Crystal; Space group; Method; Largest paramagnetic-state d-shell local moment at long times [μB]; Highest instantaneous on-site magnetic moment of the d electrons [μB]; Mass enhancement m*/m
Ga2Hf6Ni; No. 189; PBEsol+DMFT; 0.023; 1.067; 1.013